DFT results

Within PET-OMat-S (machine-learned potential), trigonal NbMo5N6 in P-3m1 is found to have a lowest zone-centre optic mode frequency (negative when imaginary) of 94.04 cm-1.